Q: What does PBEsol give for Ru54Al36N10 (amorphous) (liquid-quenched) (remark: a learned potential made the glass)?
A: The d_min(N–N) is 2.55 Å, the closest N···Al contact is 1.84 Å, the closest N···Ru contact is 1.90 Å, the d_min(Al–Al) is 2.47 Å, the closest Al···Ru contact is 2.35 Å and the d_min(Ru–Ru) is 2.35 Å.